hybrid DFT (HSE06) run on (ClO₂)SbF₆ (Cmm2) finished: calculated Eg = 4.26 eV
hybrid DFT (HSE06) run on Ba₁₅SrTi₁₆O₄₈ (Imm2) finished: calculated Eg = 3.63 eV